Compound	Space group	Functional	Remark	Energy of mixing ΔE_mix (reference states: HfZr₂PtAu₂Al₃ and HfTi₂PtAu₂Al₃, both in space group Amm2) [meV atom⁻¹]
HfZrTiPtAu₂Al₃	Pm	LAK	doubtful: it includes the strain energy of another functional's geometry	1.157